First-principles data

Within r2SCAN+rVV10, a surface F atom (bonded to Si, and to Hf of the adsorbate; 0.5 Å below the adsorbate-free surface's top heavy atom) beside intact adsorbed HfCl4 on amorphous SiO2 surface with F at an areal density of 4.1 atoms/nm² (coverage 0.69 per nm²) (remark: one small patch, and a learned potential made the glass; the surface is metastable, as it has a lower form) is found to have a length of the F–Si bond of 1.58 Å and a distance from surface F to the bonded Hf atom of the adsorbate of 2.71 Å. N_Si-F_i in diamond cubic Si (#227) (charge 0, C1 but nearly Cs symmetry) was studied in PBEsol at r2SCAN's lattice, where its defect bond length d_F-Si from a single-k-point calculation in the 64-site supercell equals 1.639 Å and its mean N–Si distance over 3 neighbors of the defect N atom in a 64-site cell with one k-point equals 1.834 Å.